Simulation summary

| crystal | space group | system | functional | remark | computed E_LUMO − E_HOMO [eV] | net μ_spin per cell [μ_B] | largest atomic spin magnetic moment [μ_B] |
|---|---|---|---|---|---|---|---|
| ordered Ga0.75Al0.25As0.125Sb0.875 | P3m1 | Vac_Al[0] (site 2 of 2), supercell of 48 atoms | HSE12s | doubtful: the moment doesn't fit the electron count, so bands are partly filled on this k-mesh | 0.000 | 1.431 | 0.134 |